hybrid DFT (HSE06) run on ordered In0.5Al0.5N (space group Pna21), (100) facet, t_film = 8.6 Å finished: theoretical band gap Eg = 2.15 eV [lab value: In0.5Al0.5N (alloy, wurtzite, P63mc): optical gap = 2.56 eV (film, sputtered on sapphire, degenerate n-type 10^20-10^21 cm-3, Burstein-Moss shifted)]
PET-OMat-S (machine-learned potential) run on CN2NbTa2 (space group P3m1) finished: enthalpy of formation = -0.92 eV/atom